DFT results

compound  case  functional  remark  activation barrier (from the adsorbed state) [eV]  transition-state energy (relative to the separated reactants) [eV]  reverse barrier (from an intermediate) [eV]
β-Si₃N₄(0001) with respective NH₂ and NH surface densities of 6.0 and 6.0 nm⁻²  reaction N-GaEt2* + N2H4 → N-GaEt(NHNH2)* + C2H6 (co-reactant's ligand exchange; following N-H* + GaEt3 → N-GaEt2* + C2H6; the grafted Ga is bonded to one N and one NH2 of the surface), 1.50 nm² cell  r²SCAN+rVV10  this method missed its lab check on barriers  1.71  1.12  2.07